Simulation summary

| Formula | Symmetry | Case | Method | Remark | Result |
|---|---|---|---|---|---|
| monoclinic ZrO2 | P21/c | Ge on Zr's site next to Hf on Zr's site, charge -1, spin 1/2, about C1 symmetry | r2SCAN on HSE06 geometries | this charge is never the stable one | integrated spin density summed over all Ge sites 0.48 electrons; integrated spin density summed over all Hf sites 0.00 electrons; integrated spin density summed over all O sites 0.46 electrons; integrated spin density summed over all Zr sites 0.06 electrons |
| ordered Mg0.5Zn0.5O | Pmc21, #26 | substitutional B impurity at the O site, ordered alloy, 2a site coordinated by 2 Mg and 2 Zn at an average distance of 1.98 Å | HSE | a charge may not be stable | no-phonon line energy for hole trapping by the defect in charge state +2 2.74 eV; relaxation energy for hole capture in charge state +2 2.18 eV |
| zinc-blende AlP | F-43m, #216 | substitutional Rh impurity at the Al site, Δμi = 0 for all elements, relative to the elemental phases | r2SCAN with HSE06 band edges | not checked against measurements | formation energy for EF in the middle of the band gap 2.34 eV; q minimizing the formation energy E_f(q) at EF = Eg/2 above the VBM 0.00 e |
| amorphous Ga-Zn oxide (Ga:Zn = 2:1) | - | O atom (bonded to 2 Ga and 1 Zn at 1.83 to 1.91 Å), defect-free, quenched sample 7 | LAK on r2SCAN geometries | such values missed their lab check; a learned potential made the glass | ¹⁷O quadrupolar coupling constant C_Q 3.60 MHz |
| hydroxylated In2O3(111) (bixbyite) carrying 3.4 bridging OH groups per nm² | - | etch step *In + *OH + HF(g) → *In-F + H2O(g) (HF turning OH into H2O), 1.78 nm² supercell | rev-vdW-DF2//r2SCAN+rVV10 | not checked against measurements | ΔE_ads prior to reaction (< 0 when bound) -0.96 eV; ΣE(isolated products) − ΣE(isolated reactants) -0.38 eV; rxn energy (sep. reactants → sep. products, best site found) -0.38 eV; energy of the adsorbed products relative to the separated reactants -1.15 eV |
| Ta(CH3)3Cl2 adsorbed on Al-terminated Al3Ta(110) precovered with 17.2 Al per nm² | - | 1.4 nm² cell | rev-vdW-DF2 | - | net QTAIM charge on the adsorbate -0.14 e; Δφ on adsorption -0.09 eV; highest harmonic vibrational frequency of the adsorbate 3034 1/cm |
| ordered In0.75Al0.25As | P-43m, #215 | substitutional Ir impurity at the In site, ordered alloy | DD-RSH-CAM | spin-orbit coupling matters here, and is left out; less sure for a partly filled d or f shell | E(+1/0) - E_VBM 0.47 eV; donor ionization energy (+1/0) 0.68 eV; acceptor ionization energy (0/−1) 0.97 eV; E_CBM - E(0/−1) 0.19 eV |
| gas-phase reaction NiF2 + NH3 → NiF(NH2) + HF | - | - | CCSD(T)//PBE0-D3(BJ) | not checked against measurements; the program warned about an electronic state; a large T1 diagnostic | reaction enthalpy ΔHr at T = 298 K 35.4 kJ mol⁻¹ |
| reaction AlCpI* → AlI* + (Cp)* on Al-terminated D023-ZrAl3(110) | - | - | harmonic transition-state theory on RPBE//rev-vdW-DF2 | - | log10 of the forward rate constant in s⁻¹ at 200 °C 9.3; log10 of the forward rate constant in s⁻¹ at 300 °C 9.8; log10 of the forward rate constant in s⁻¹ at 400 °C 10.2; log10 of the reverse reaction rate per site in s⁻¹ at unit coverages and 300 °C 10.4 |
| 4H-SiC | P63mc | Ti on C's site, 4H polytype, hexagonal (h) C site, charge +1, 1 unpaired electron, Ti relaxed off the site, like an interstitial beside a vacancy, no free-carrier scattering, 1e20 defects/cm³ | HSE06 (partly with r2SCAN force constants) + T-matrix and Boltzmann transport | the same calculation in r2SCAN missed its lab check on dopants that give free carriers; leaves out scattering by the defect's spin or reorientation; from a small supercell, whose images affect the defect strongly | average defect scattering rate of 2 THz phonons from mass contrast alone 0.12 ns⁻¹; average defect scattering rate of 3 THz phonons from mass contrast alone 0.72 ns⁻¹; average defect scattering rate of 4 THz phonons from mass contrast alone 2.8 ns⁻¹; average defect scattering rate of 6 THz phonons from mass contrast alone 29 ns⁻¹; average defect scattering rate of 8 THz phonons from mass contrast alone 100 ns⁻¹; average defect scattering rate of 12 THz phonons from mass contrast alone 39 ns⁻¹ |
| HfC | Fm-3m | Cd on Hf's site | RPBE on r2SCAN geometries | not checked against measurements | Cd impurity formation energy, referenced to bulk Cd and bulk Hf 7.02 eV |
| the gas-phase dissociative ionization e⁻ + BF3(PMe3) → BF2(PMe3) + F⁺ + 2 e⁻ | - | - | CCSD(T)//ωB97X-D3(BJ) | not checked against measurements | thermodynamic threshold energy at 0 K 24.31 eV |
| zinc-blende InP | F-43m, #216 | defect pair of H in an interstitial position and a substitutional Mg impurity at the In site, charge 0, C3v symmetry, atom: the defect's Mg, with 1 H and 3 P as neighbours | r²SCAN | the cell may be too small | Einstein frequency along the stiffest axis (all other atoms fixed) 317 1/cm; Einstein-oscillator wavenumber ν̃_E for one atom vibrating along its second-stiffest axis in an otherwise rigid lattice 316 1/cm; lowest vibrational wavenumber from the single-atom partial Hessian (all other atoms frozen) 172 1/cm |
| Ni(CO)4 adsorbed on Al-terminated NiAl(100) | - | - | rev-vdW-DF2 | this method missed its lab check; some starts fell apart, so it may be short-lived | chemisorption or physisorption energy (negative if bound) -2.13 eV; reaction energy to form it from solid nickel and gaseous CH4, H2O and H2 6.03 eV |
| amorphous Ga-Zn oxide (Ga:Zn = 1:2) | - | mean spectrum of 8 random O atoms, defect-free, quenched sample 3, 1 eV broadening, energy scale calibrated to ZnO's measured peak | r2SCAN with a full core hole | such values missed their lab check; a learned potential made the glass | onset energy of the oxygen K-edge NEXAFS spectrum at the 0.25 Mb level 532.50 eV; intensity-weighted mean energy of the O K-edge absorption (528–548 eV) 538.69 eV; energy of the sole O K-edge XANES peak 535.3 eV |
| amorphous indium-gallium oxide (3:1 In:Ga) | - | Ga atom (with a share of the trapped electrons; neighbours O at 1.88, 1.88 and 2.00 Å; nearest metal In at 2.67 Å; 1.7 Å from the defect) at an O vacancy holding one H (charge -1; as H on metal; the missing O was bonded to 3 In and 1 Ga; nearest metals Ga at 1.7 Å, In at 1.9 Å, In at 2.4 Å, In at 2.5 Å and In at 3.6 Å) | LAK ΔSCF on r2SCAN geometries | not checked against measurements; a learned potential made the glass; it may ionize in a larger cell; metals trap two of the electrons, and in HSE06 such forms are almost never as stable as charge +1; without the cell's charged background, about 0.2 eV higher per unit of positive charge | Ga 2p XPS binding energy shift vs. the mean over Ga atoms in the defect-free film -0.36 eV |
| zinc-blende ZnS(110) with a monolayer of H2S (one per top-layer Zn) that is one-third dissociated to SH and H | - | O atom (in OH; bonded to H, and to S of the surface; accepting an H bond from S, donating an H bond to S) of reacted atomic O (turned into OH (with H from the slab, on S)), coverage = 0.82/nm2 | r2SCAN on r2SCAN+rVV10 geometries | the surface is metastable, as it has a lower form; other products may be lower; less sure, as electrons probably drifted into a level that the hole pulls down | q_Bader(O) with the core hole (hole charge included) -0.74 e; number of electrons gained by the adsorbate on core-hole formation from Bader analysis, which overestimates the charge transfer 0.49 |
| a-InGaZnO (In:Ga:Zn = 5:1:3) | - | O atom (bonded to 2 In and 2 Zn; 3.98 Å from the defect) at an O vacancy with one H 2.5 Å away (charge -1; as H on metal; the missing O was bonded to 2 In, 1 Ga and 1 Zn; the metals nearest to the vacant site are In at 1.8 Å, In at 1.9 Å, In at 2.7 Å, In at 3.3 Å and Ga at 3.6 Å) | HSE06 on r2SCAN geometries | such values missed their lab check; a learned potential made the glass; it may ionize in a larger cell; metals trap two of the electrons, and in HSE06 such forms are almost never as stable as charge +1 | ¹⁷O quadrupolar coupling constant C_Q -2.16 MHz |
| ZnTe (F-43m) with Al on 1.56% of the Zn sites (2.8×10²⁰ cm⁻³) | - | periodic array of neutral dopants, at the undoped r2SCAN+rVV10 lattice, no spin-orbit coupling | LAK on r2SCAN geometries | not checked against measurements | rigid-band EF − E_CBM of the pure host at equal electron concentration 0.395 eV; density of states at EF with the host bands unperturbed and EF shifted to give the same electron concentration 2.6e+21 per eV per cm³ |
| gaseous WCl5(NEt2)⁻ | - | doublet, anion of: pentachloro(diethylamido)tungsten | ωB97X-D3(BJ) | - | highest Hirshfeld atomic spin density on any Cl atom 0.06; diethylamido ligand spin population (Hirshfeld) -0.01 |
| O-vacancy–2H complex near the interface of an amorphous Al2O3 overlayer on monolayer MoS2 | - | 1.5 Å from interface 1 on the amorphous Al2O3 side | HSE06+D3(BJ) | one site in one model; includes a wider rearrangement of the stack; a lower structure may be missing; the passivant doesn't stay bonded at the defect; an unsure charge correction; not checked against measurements | binding energy (positive if bound) relative to 2 separate atoms of interstitial H 6.5 Å into the amorphous Al2O3 (Fermi level at the VBM of monolayer MoS2) -0.38 eV; binding energy (positive if bound) relative to 2 separate atoms of interstitial H 6.5 Å into the amorphous Al2O3 (Fermi level at mid-gap of monolayer MoS2) -0.38 eV |
| bare TiN (100) substrate | - | F atom (bonded to Ti of the surface; one of 3 alike) of reacted ClF3 (split into Cl (on Ti) and 3 × F (on Ti)), coverage = 0.86/nm2 | RPBE ΔSCF on r2SCAN+rVV10 geometries | not checked against measurements; other products may be lower | ΔEB(F 1s) + Φ(adsorbate-free surface), relative to the average over 3 F bonded to Cl in gaseous ClF3 -6.50 eV |
| antiferroelectric O3PbZr | - | substitutional Cd impurity at the Zr site | HSE | - | r_min(Cd–O), charge state q = 0 2.21 Å; displacement of Cd from the lattice site in charge state 0 0.18 Å; r_min(Cd–O), charge state q = -2 2.19 Å; displacement of Cd from the lattice site in charge state -2 0.13 Å |
| Y-for-Hf substitution at the (010)-plane 180° ferroelectric domain wall in o-phase (Pca2_1) Hf0.5Zr0.5O2 | - | in-register polar layers, tetragonal pattern unchanged, c-axis alternating cation layers, biaxial strain -1% normal to the polar axis, defect charge -1, non-polar parent-cell position (0, 0, 0), 1 defect/53 Å² of wall | r2SCAN+rVV10 | not checked against measurements; uncorrected for its images' field, which can attract the wall | abs(E_domain 1 − E_domain 2) of the defect 0.000 eV |